{"formula": "substitutional Sb on Ge site 24 (7 Ti neighbors) in the amorphous Ti₀.₅₀(Si,Ge)0.50 contact layer on Si₀.₅Ge₀.₅ (wide sample 6)", "xc": "a tunnelling model on r2SCAN (VASP, relaxed)", "log10 of the contact resistivity in Ω cm²": -8.82}
{"formula": "oxygen on the Ir(111)-supported Pt monolayer following 30 L O₂ exposure at 400 K", "xc": "PET-MAD (a learned potential)", "adsorption energy of the last O atoms [eV]": -1.02, "mean O adsorption energy [eV]": -1.36}
{"formula": "Si hopping along O-Si⁴⁺-O at a Si(001)/SiO2 interface, model A (around 32: Si-O-Si 167° and 165°)", "xc": "PET-MAD (a learned potential)", "formation energy relative to the atom in crystalline Si [eV]": 4.66, "energy change in the hop [eV]": 0.254}
{"formula": "a (10-11) grain boundary in Ru with N in hole 1 and S for its tight atom", "xc": "PET-MAD (a learned potential)", "segregation energy per defect [eV]": -0.525, "excess volume [Å]": 1.70}